With r2SCAN, we obtain for monoclinic CoAlSi in P2<sub>1</sub>/m a Re(ε) at 633 nm of 3.6 and an imaginary permittivity ε″ at 633 nm of 12.
Calculations on Sc5Bi4Te in I4/m with r²SCAN+rVV10 yield a Re(ε) at 633 nm of 10 and an imaginary permittivity ε″ at 633 nm of 15.
Calculations on rhombohedral Ca<sub>3</sub>Pt<sub>7</sub>Al<sub>2</sub> in R-3m with r2SCAN yield a Re(ε) at 633 nm of -3.6 and an imaginary permittivity ε″ at 633 nm of 20.
With r2SCAN, we obtain for tetragonal Sc<sub>2</sub>Rh in I4/mcm a Re(ε) at 633 nm of -0.48 and an imaginary permittivity ε″ at 633 nm of 15.
With r2SCAN, we obtain for tetragonal LaMg<sub>5</sub>Ag<sub>4</sub> in P4/mmm a Re(ε) at 633 nm of -18 and an imaginary permittivity ε″ at 633 nm of 18.
Calculations on La3Pt2B2N3 in I4/mmm with r2SCAN yield a Re(ε) at 633 nm of 3.7 and an imaginary permittivity ε″ at 633 nm of 5.2.
Calculations on orthorhombic ZrGa<sub>2</sub> in Imma with r2SCAN yield a Re(ε) at 633 nm of 5.7 and an imaginary permittivity ε″ at 633 nm of 24.
With r2SCAN, we obtain for rhombohedral YNi<sub>2</sub>RuGa<sub>4</sub> in R-3m a Re(ε) at 633 nm of -1.6 and an imaginary permittivity ε″ at 633 nm of 17.
Calculations on tetragonal Nb<sub>2</sub>Rh<sub>9</sub>Zn in P4/mmm with r2SCAN yield a Re(ε) at 633 nm of -2.4 and an imaginary permittivity ε″ at 633 nm of 40.
Calculations on ZrTi5Zn4 in P4/mmm with r2SCAN yield a Re(ε) at 633 nm of -1.7 and an imaginary permittivity ε″ at 633 nm of 23.
With r2SCAN, we obtain for tetragonal Hf<sub>8</sub>Si in I4/mmm a Re(ε) at 633 nm of -5.4 and an imaginary permittivity ε″ at 633 nm of 19.
With r2SCAN, we obtain for HfZrZn2Al in Amm2 a Re(ε) at 633 nm of -0.72 and an imaginary permittivity ε″ at 633 nm of 19.
With r2SCAN, we obtain for CaPd6Ag5 in Immm a Re(ε) at 633 nm of -2.5 and an imaginary permittivity ε″ at 633 nm of 15.
With r2SCAN, we obtain for tetragonal Ca<sub>2</sub>Pt<sub>4</sub>InSb<sub>3</sub> in P-4m2 a Re(ε) at 633 nm of -4.0 and an imaginary permittivity ε″ at 633 nm of 12.
With r2SCAN, we obtain for tetragonal CaAu<sub>4</sub>Al<sub>8</sub>Si in I4/mmm a Re(ε) at 633 nm of 0.38 and an imaginary permittivity ε″ at 633 nm of 6.6.
With r2SCAN, we obtain for hexagonal Ta<sub>6</sub>CoGa<sub>2</sub> in P-62m a Re(ε) at 633 nm of 1.8 and an imaginary permittivity ε″ at 633 nm of 24.
With r2SCAN, we obtain for tetragonal Y<sub>2</sub>Zr<sub>2</sub>GaSb in I4mm a Re(ε) at 633 nm of 1.9 and an imaginary permittivity ε″ at 633 nm of 14.
With r2SCAN, we obtain for tetragonal Ni<sub>4</sub>PdAl<sub>5</sub> in P4/mmm a Re(ε) at 633 nm of -0.15 and an imaginary permittivity ε″ at 633 nm of 5.6.
Calculations on Ca4Pd in I41/amd with r2SCAN yield a Re(ε) at 633 nm of -8.5 and an imaginary permittivity ε″ at 633 nm of 4.7.
With r2SCAN, we obtain for filled skutterudite LaRu<sub>4</sub>As<sub>12</sub> in Im-3 a Re(ε) at 633 nm of 23 and an imaginary permittivity ε″ at 633 nm of 14.
With r2SCAN, we obtain for LiMgAuSn in F-43m a Re(ε) at 633 nm of 13 and an imaginary permittivity ε″ at 633 nm of 24.
Calculations on hexagonal Co<sub>2</sub>Sn<sub>3</sub> in P6<sub>3</sub>/mmc with r2SCAN yield a Re(ε) at 633 nm of 1.2 and an imaginary permittivity ε″ at 633 nm of 22.
Calculations on orthorhombic YAg<sub>2</sub>F<sub>6</sub> in Immm with r2SCAN yield a Re(ε) at 633 nm of 2.4 and an imaginary permittivity ε″ at 633 nm of 0.11.
With r2SCAN, we obtain for VNiRuGa in F-43m a Re(ε) at 633 nm of 15 and an imaginary permittivity ε″ at 633 nm of 24.
Calculations on rhombohedral Sc<sub>3</sub>Ir<sub>4</sub>Ga in R-3m with r2SCAN yield a Re(ε) at 633 nm of -2.7 and an imaginary permittivity ε″ at 633 nm of 18.
With r2SCAN, we obtain for tetragonal MgIr<sub>2</sub>Sn in P4/mmm a Re(ε) at 633 nm of 1.1 and an imaginary permittivity ε″ at 633 nm of 17.
Calculations on tetragonal SrYZn<sub>2</sub> in P4/mmm with r2SCAN yield a Re(ε) at 633 nm of -2.3 and an imaginary permittivity ε″ at 633 nm of 15.
Calculations on Sr2Ni4Sn3Ge in P-4m2 with r2SCAN yield a Re(ε) at 633 nm of -6.3 and an imaginary permittivity ε″ at 633 nm of 9.5.
Calculations on tetragonal Ba<sub>2</sub>SbTe<sub>5</sub> in I4mm with r²SCAN+rVV10 yield a Re(ε) at 633 nm of 0.23 and an imaginary permittivity ε″ at 633 nm of 5.8.
Calculations on tetragonal Pd<sub>4</sub>CuAu<sub>3</sub> in I4/mmm with r2SCAN yield a Re(ε) at 633 nm of -8.4 and an imaginary permittivity ε″ at 633 nm of 16.
Calculations on tetragonal Pt<sub>3</sub>Ag in P4/mmm with r2SCAN yield a Re(ε) at 633 nm of -18 and an imaginary permittivity ε″ at 633 nm of 22.
Calculations on cubic Ti<sub>3</sub>AuO in Pm-3m with r2SCAN yield a Re(ε) at 633 nm of 1.4 and an imaginary permittivity ε″ at 633 nm of 21.